[r²SCAN] alpha-quartz SiO2 (P3221), Bi on Si's site, in its lowest form at each charge (remark: not checked against measurements): defect relaxation volume in charge state +1 at EF = E_VBM = 7.3 Å^3, ΔV_rel (q = +1, EF = EC) = 22.2 Å^3, slope of defect formation energy vs. (001) biaxial tensile strain, charge state +1, Fermi level at VBM = -18 meV/%, strain sensitivity of the defect formation energy under [100] uniaxial tensile stress, signed minimum over orientations (q = +1, Fermi level at VBM) = -22 meV/%, max. dE_f/dε over orientations (uniaxial stress ∥ [100], tensile ε > 0, q = +1, EF = E_VBM) = 22 meV/%
[r²SCAN + Boltzmann transport with a constant mean free path] cubic Laves phase LaNi₂, cell and coordinates from the r²SCAN meta-GGA (remark: this method missed its lab check): single-band carrier concentration at 295 K from the absolute value of the mean RH = 2.24 ×10²² cm⁻³, Hall mobility per nm of mean free path at 295 K = 1.76 cm²/(V s)
[r²SCAN + T-matrix and Boltzmann transport] BN (F-43m), Cl on N's site, charge +2, no free-carrier scattering, 1e20 defects/cm³ (remark: this method missed its lab check on dopants that give free carriers): average phonon-defect scattering rate at 3 THz due to the mass difference only = 0.069 ns⁻¹, average phonon-defect scattering rate at 4 THz due to the mass difference only = 0.24 ns⁻¹, average phonon-defect scattering rate at 6 THz due to the mass difference only = 1.5 ns⁻¹, average phonon-defect scattering rate at 8 THz due to the mass difference only = 7.0 ns⁻¹, average phonon-defect scattering rate at 12 THz due to the mass difference only = 99 ns⁻¹, average phonon-defect scattering rate at 16 THz due to the mass difference only = 82 ns⁻¹
[transition-state theory on PBE0-D3(BJ) with Lindemann falloff] the gas-phase reaction CH3CH2CH2N(CH3)CH3 → HN(CH3)2 + CH3CHCH2 (remark: the same calculation in ωB97M-V missed its lab check on main-group rates): log10 of the rate coefficient in s⁻¹ at 300 °C with N₂ as bath gas at 100 Pa = -11.6
[r²SCAN+rVV10] non-crystalline Si₃N₄ with 4.3 surface NH₂ and 4.3 surface NH per square nanometer, tricarbonyl(trimethylenemethane)ruthenium adsorbed on a full inhibitor layer of methanesulfonic acid (bound by MeSO3H + NH2* → CH3SO3* + NH3; 3.4 per nm²), 1.16 nm² supercell (remark: one patch of a glass that a learned potential made; the slab has a lower form): nearest-neighbor distance from the molecule's O to surface H = 2.23 Å, height of the precursor Ru atom above the topmost heavy atom of the undisturbed layer = 1.8 Å, net Bader charge on the adsorbed molecule = 0.00 e
[rev-vdW-DF2//r²SCAN+rVV10] H-covered GaN(0001) surface, reaction H* + H* → H2(g) (recombinative desorption) at two neighbouring top atoms (Sc-H and Ga-H), H-covered to 0.75 monolayer, 1.05 nm² periodic surface cell (remark: not checked against measurements): reaction energy with products at infinite separation = 0.77 eV, reaction energy ΔE before by-product desorption, products adsorbed = 0.54 eV, desorption energy of the gaseous product = 0.23 eV
[PBE0-D3(BJ)] gaseous Y(dmae)3, dmae: 2-dimethylaminoethoxo: shortest Y-O bond length (center to ligand) = 2.120 Å, maximum Y-O distance between the central atom and its ligands = 2.145 Å, shortest Y-N bond length (center to ligand) = 2.518 Å, maximum Y-N distance between the central atom and its ligands = 2.683 Å, IAO charge on the central Y = 1.30 e, QTAIM charge on the central Y = 2.21 e
[TASK on r²SCAN geometries] Ti-doped InGaZnO₄ (R3m, 6.25% of Zn sites, 7.7×10²⁰ cm⁻³), crystal with separate Ga and Zn layers, neutral dopants in a periodic supercell, undoped r2SCAN lattice parameters, without SOC (remark: not checked against measurements; the Fermi level is uncertain): electron Fermi energy referenced to the conduction band edge = 1.279 eV
[PBE0-D3(BJ)//ωB97X-D3(BJ)] gas-phase dissociative ionization e⁻ + Si(iPr)Cl2 → Si(iPr)Cl⁺ + Cl + 2 e⁻ (remark: not checked against measurements): 0 K thermochemical threshold energy = 11.57 eV
[r²SCAN+rVV10//rev-vdW-DF2] reaction Mo(N(CH3)2)4* → Mo(N(CH3)2)3* + N(CH3)2* on Si-terminated tetragonal MoSi2(112) precovered with 6.1 Cl per nm², surface cell area 1.65 nm² (remark: the same calculation in rev-vdW-DF2 missed its lab check on clean surfaces' barriers; the surface itself rearranges; includes a transfer of charge that depends on the cell, and is probably overstated; the layer rearranges into a higher form than its reference, and a lower one may exist; the search may have missed a lower arrangement of the layer; may include a further rebuilding of the surface): intrinsic activation energy of the surface step, from the adsorbed reactant = 1.84 eV
[BEEF-vdW + harmonic transition-state theory on rescaled rev-vdW-DF2 geometries and vibrations] diffusion of subsurface O toward the Si-terminated IrSi(011) surface, axes b < a < c, 1.3 O atoms/nm², from its most stable site 2.15 to 4.3 Å deep to that up to 2.15 Å deep (remark: not checked against measurements; a whole plane shifted sideways, so it may depend on the slab's size): log₁₀ rate constant (s⁻¹) at 200 °C = 8.2, log₁₀ rate constant (s⁻¹) at 300 °C = 9.0, log₁₀ rate constant (s⁻¹) at 400 °C = 9.6
[binary-encounter-Bethe (BEB) theory on Hartree-Fock orbitals with an ωB97M-V threshold] gaseous RuCl2(NH2), name: amidodichlororuthenium (remark: not checked against measurements; Hartree-Fock's electronic state may differ from DFT's): kiz (Maxwellian, Te = 2 eV) = 2.8e-16 m³/s, kiz (Maxwellian, Te = 3 eV) = 2.5e-15 m³/s, kiz (Maxwellian, Te = 5 eV) = 1.7e-14 m³/s, kiz (Maxwellian, Te = 10 eV) = 9e-14 m³/s
[HSE] tetragonal (P42/nmc) HfO2 with Ce on 6.25% of the cation sites, with the dopants filling adjacent cation planes in turn, normal to the polar phase's c axis, stress-free, Hf30Ce2O64 cell (remark: the same calculation in r2SCAN+rVV10 missed its lab check; functionals disagree widely): orientationally averaged static dielectric constant, clamped cell = 81.2, smallest principal value of εr^S (static) = 18.4, intermediate principal value of the clamped static dielectric tensor = 109.6, highest principal static relative permittivity at constant strain = 115.5
[PBE0-D3(BJ)/SMD//B3LYP-D4] aqueous-phase hydrolysis of the Ga-As linkage by H₃O⁺ in the Ga(OH)₂(H₂O)-AsH₂ cluster representing GaAs, explicit solvation by 4 extra waters, 1 molar etchant, hydrolytic mechanism (remark: this method missed its lab check; the metal has fewer neighbors than in many solids, so may react far more easily than its film; the metal may hold too few waters; ωB97M-V's barriers on metals are below measured ones): Gibbs energy of activation at 25 °C taken as the largest increase from the reactants or any preceding minimum = 65.8 kJ/mol, lg(k/s⁻¹) per bond from Eyring theory at 25 °C and c(etchant) = 1 mol/L = 1.3
[LAK on r²SCAN geometries] amorphous InGaZnO_x (In/Ga/Zn molar ratio 1/2/1), In atom (neighbours O at 2.10, 2.10, 2.11, 2.16 and 2.28 Å; nearest metal Zn at 2.91 Å; 2.39 Å from the defect) at an O vacancy (charge +1; the missing O was bonded to 1 In, 2 Ga and 1 Zn; nearest metals Ga at 1.8 Å, In at 2.4 Å, Ga at 2.4 Å, Zn at 2.4 Å and Ga at 3.5 Å) (remark: not checked against measurements; a learned potential made the glass; the isotropic part lacks core polarization; this form is never the stable one in HSE06): a_iso(¹¹⁵In) = 76.0 MHz, ¹¹⁵In hyperfine coupling tensor principal component (smallest in magnitude) = 68.0 MHz, middle eigenvalue of the In-115 hyperfine matrix (ordered by magnitude) = 69.0 MHz, ¹¹⁵In hyperfine coupling tensor principal component (largest in magnitude) = 91.0 MHz
[scalar-relativistic ωB97M-V] Ca + Sn system (two neutral atoms in free space), head-on approach along the lowest potential curve found, at the stated c.m. energy (remark: not checked against measurements): r_min(E = 1 eV) = 2.307 Å, r_min(E = 3 eV) = 2.103 Å, r_min(E = 10 eV) = 1.752 Å, r_min(E = 30 eV) = 1.450 Å, r_min(E = 100 eV) = 1.129 Å, r_min(E = 300 eV) = 0.846 Å